DFT results

Compound & Space group & System & Method & Density of electronic states g(E) within roughly 0.2 eV on either side of the Fermi level [states/eV per atom] \\
\hline
elemental ruthenium(111) & Fm$\bar{3}$m & thickness t = 4.4 Å & DFT-r2SCAN & 1.279 \\